First-principles data

Crystal & Symmetry & Theory & Remark & Mixing enthalpy with respect to Ibam Na2ZnS2 and Ibam Na2CdS2 [meV/atom] \\
\hline
Na4ZnCdS4 & I222 & PBEsol+D3(BJ) & doubtful: it includes the strain energy of another functional's geometry & 8.028 \\